Simulation summary

r²SCAN+rVV10 predicts that Sc6WO12 (space group R-3) has a K_0 of 185 GPa.

r²SCAN+U gives beta-FeNaO2 a K_0 of 77 GPa.

DFT-PBEsol gives rhombohedral TiHfN2 (space group R-3m, No. 166) a K_0 of 281 GPa.

DFT (r2SCAN) predicts that SrRh2Ga3 (space group Cmcm) has a K_0 of 102 GPa.

DFT-PBEsol predicts that tetragonal AlHf2 (space group I4/mcm, No. 140) has a K_0 of 115 GPa.

r²SCAN+rVV10 predicts that BaCu2Al3 (space group Cmcm) has a K_0 of 77 GPa.

DFT (r2SCAN) predicts that HoHfN2 (space group P4/mmm) has a K_0 of 230 GPa.

r²SCAN+rVV10 predicts that Li4SrP2 (space group R-3m) has a K_0 of 45 GPa.

DFT (r2SCAN) gives ErFe4Ge2 (space group Pnnm) a K_0 of 124 GPa.

DFT (r2SCAN) gives Sc3Zr4N8 (space group P-1) a K_0 of 207 GPa.

r²SCAN+rVV10 predicts that orthorhombic Sn8FeCd7Cu16Te16S16 (space group Fmm2, No. 42) has a K_0 of 61 GPa.

DFT (r2SCAN) gives rhombohedral Ni13Mg2Ca3 (space group R-3m, No. 166) a K_0 of 121 GPa.